DFT results

| compound | symmetry | case | method | remark | result |
|---|---|---|---|---|---|
| NiInAlO4 | P2221, No. 17 | - | r2SCAN+U | the magnetic order is undecided | net spin moment 0.14 μB/atom |
| La2RuN3 | Immm, No. 71 | (013) surface plane | r²SCAN | - | surface energy 1.38 J/m² |
| P2SI4 | Fdd2, No. 43 | - | r²SCAN | - | net spin moment 0.00 μB/atom |
| RhZn3Sb3 | Pnma, No. 62 | - | r2SCAN+rVV10 | - | net spin moment 0.00 μB/atom |